When a rutile F$_{2}$Mg(101) slab (P4$_{2}$/mnm, #136) (slab thickness = 12.8 Å) is calculated with HSE, the electron affinity (EA) is 1.68 eV.

When a sheet of Zr4SnSe10 is calculated with r²SCAN, the electron affinity (EA) is 5.41 eV.

When an Al$_{4}$AsN$_{2}$P(11-20) slab (P3m1, #156) (slab thickness = 7.0 Å) is calculated with HLE17, the electron affinity (EA) is 4.18 eV.

We ran GGA-PBEsol on an ordered In$_{0.25}$Ga$_{0.25}$Al$_{0.5}$P$_{0.5}$Sb$_{0.5}$(010) slab (Cm, #8) (slab thickness = 8.3 Å) and found that its electron affinity (EA) is 3.87 eV.

We ran r²SCAN on a BaCuSe$_{3}$Y(010) slab (P2$_{1}$/m, #11) (slab thickness = 8.2 Å) and found that its electron affinity (EA) is 2.82 eV.

We ran r2SCAN+D3(BJ)-ATM on a RbScTe$_{2}$(11-20) slab (R-3m, #166) (slab thickness = 4.3 Å) and found that its electron affinity (EA) is 2.86 eV.

When an AsScSe(001) slab (Pnma, #62) (slab thickness = 4.5 Å) is calculated with GGA-PBEsol, the electron affinity (EA) is 5.13 eV.

When an InKS(001) slab (Cmcm, #63) (slab thickness = 12.0 Å) is calculated with TM, the electron affinity (EA) is 2.74 eV.

When a two-dimensional crystal of Br$_{2}$FY (Immm, #71) (4L) is calculated with rev-vdW-DF2, the electron affinity (EA) is 4.07 eV.

We ran PBEsol+D3 on an AgAlHg$_{2}$Se$_{4}$(100) slab (I-42m, #121) (slab thickness = 12.0 Å) and found that its electron affinity (EA) is 4.93 eV.

When a Br$_{4}$Cs$_{2}$I$_{2}$Sn(100) slab (I4/mmm, #139) (slab thickness = 7.9 Å) is calculated with GGA-PBEsol, the electron affinity (EA) is 5.14 eV.

We ran HSE on an AlP$_{3}$Si(100) slab (Pnma, #62) (slab thickness = 11.7 Å) (remark: doubtful: the cells may differ in a second way, such as a distortion that only some of them made, so their differences needn't come from the stated change) and found that its electron affinity (EA) is 4.88 eV.

When the (100) surface of Ga5P4As (I-4m2) (3.9 Å film) is calculated with GGA-PBEsol, the electron affinity (EA) is 3.75 eV.

When a CaCu$_{2}$S$_{2}$(11-20) slab (P-3m1, #164) (slab thickness = 15.4 Å) is calculated with GGA-PBEsol, the electron affinity (EA) is 2.78 eV.

We ran r2SCAN+D4 on an Ag$_{2}$O$_{3}$S(001) slab (P2$_{1}$/c, #14) (slab thickness = 9.4 Å) and found that its electron affinity (EA) is 3.28 eV.

When an As$_{2}$O$_{6}$Ra(10-11) slab (P-31m, #162) (slab thickness = 10.4 Å) is calculated with r²SCAN, the electron affinity (EA) is 3.28 eV.

We ran r2SCAN+SOC on the (010) surface of K2PdS2 (Cmc21) (5.7 Å film) and found that its electron affinity (EA) is 1.56 eV.

When the (010) surface of In2Al3P4Sb (Cm) (6.1 Å film) is calculated with GGA-PBEsol, the electron affinity (EA) is 4.98 eV.

When an ILaNiO$_{6}$(11-20) slab (P312, #149) (slab thickness = 10.4 Å) is calculated with SOGGA, the electron affinity (EA) is 5.18 eV.

We ran optPBE-vdW on a sheet of Sn2PtSe6 (C2/m) (1 layer) and found that its electron affinity (EA) is 4.82 eV.

When Se substituting for O (site 2 of 2) in a sheet of Co2TeO3Cl2 (1 in 12) is calculated with HSE (remark: doubtful), the electron affinity (EA) is 5.16 eV.

We ran GGA-PBEsol on an Ag$_{2}$Se$_{3}$Sn(010) slab (Fdd2, #43) (slab thickness = 12.8 Å) and found that its electron affinity (EA) is 4.85 eV.

When an ordered Cd$_{0.75}$Zn$_{0.25}$S$_{0.75}$Se$_{0.25}$(010) slab (Cm, #8) (slab thickness = 10.2 Å) is calculated with GGA-PBEsol, the electron affinity (EA) is 4.21 eV.

When a BiCaIO$_{2}$(110) slab (Cmcm, #63) (slab thickness = 10.5 Å) is calculated with r2SCAN+rVV10, the electron affinity (EA) is 1.95 eV.